Calculations on the neutral N self-interstitial in Ti2CrCN2 (I4mm, #107) (30-atom simulation cell, with respect to the elemental phases) with DFT (r2SCAN) (remark: not the ground state) yield a ΔEf of 3.43 eV.